First-principles data

With DFT-r2SCAN, we obtain for a (001)-oriented surface of Li2O (lithium oxide) (space group P42/mnm, #136) (18.4 Å film) an E_vac − E_CBM of 1.41 eV.